DFT results

At the rMS-RPBEl level, a thin film exposing the (100) face of SrRhZn (about 9 Å thick (on the ordered crystal's own axes), with Ru for the outermost Rh) shows a density of states within about 0.2 eV of the Fermi level of 0.571 states/eV per atom, a spin polarisation near the Fermi level of 10.07 % and a largest spin moment on one atom of 0.583 μB. According to optB88-vdW, the (112̄0) trigonal Hf₃NbC₂Si₂ surface in P3m1 (4.8 Å film) has a density of states within about 0.2 eV of the Fermi level of 0.735 states/eV per atom. According to DFT-PBEsol, the (101̄0) hexagonal Sc₃IrRh₂Sn₃ surface in P6̄2m (6.4 Å film) has a density of states within about 0.2 eV of the Fermi level of 0.780 states/eV per atom. According to DFT-PBEsol, the (100) surface of LaIr2In2 in I4/mmm (4.3 Å film) has a density of states within about 0.2 eV of the Fermi level of 0.526 states/eV per atom. According to DFT-HSE06, the (100) orthorhombic La₂Pd₂Cu surface in Immm (6.8 Å film) has a density of states within about 0.2 eV of the Fermi level of 0.694 states/eV per atom. According to r2SCAN+SOC, tetragonal Sr₂Ag in I4/mcm has a density of states within about 0.2 eV of the Fermi level of 0.805 states/eV per atom. At the DFT-PBEsol level, the (001) cubic CrAl₁₂ surface in Im3̄ (11.2 Å film) shows a density of states within about 0.2 eV of the Fermi level of 0.487 states/eV per atom. According to DFT-HSE06, a (001) film of ScGe (about 10 Å thick, with Y for the outermost Sc) has a density of states within about 0.2 eV of the Fermi level of 0.588 states/eV per atom.